First-principles data

Within rev-vdW-DF2, GeTiO3 (R-3) is found to have a unit-cell parameter a of 5.011 Å, a lattice parameter c of 19.52 Å, a theoretical density of 3.955 g/cm3, an average nearest-neighbor distance ⟨d_NN⟩ of 1.927 Å, a minimum first-shell distance around O of 1.915 Å and a first-shell O bond distance (max.) of 2.020 Å.